Within HSE, the nitrogen-vacancy–hydrogen complex near the interface of Si<sub>3</sub>N<sub>4</sub>-capped polar Al<sub>0.25</sub>Ga<sub>0.75</sub>N (1.2 Å into the a-Si<sub>3</sub>N<sub>4</sub> layer from interface 1 with the (0001) metal face of Al<sub>0.25</sub>Ga<sub>0.75</sub>N) (remark: one site in one model; the passivant doesn't stay bonded at the defect; its depth differs with its charge; this method missed its lab check) is found to have a thermodynamic charge transition level ε(+2/0) referenced to the Al<sub>0.25</sub>Ga<sub>0.75</sub>N valence band maximum of 2.27 eV.
an O vacancy near the SiO<sub>2</sub>/polar-Al<sub>0.25</sub>Ga<sub>0.75</sub>N interfaces (1.4 Å on the a-SiO<sub>2</sub> side of interface 1, Al<sub>0.25</sub>Ga<sub>0.75</sub>N(0001) metal face, at a site bonded to 1 Ga + 2 Si) was studied in r²SCAN (remark: one site in one model; a metastable level in HSE06; includes a wider rearrangement of the stack; the carrier is trapped on other atoms nearby; not converged with the cell's size; the same calculation in HSE06 missed its lab check), where its thermodynamic charge transition level ε(+2/+1) referenced to the Al<sub>0.25</sub>Ga<sub>0.75</sub>N valence band maximum equals 2.14 eV and its thermodynamic charge transition level ε(+1/0) referenced to the Al<sub>0.25</sub>Ga<sub>0.75</sub>N valence band maximum equals 2.22 eV.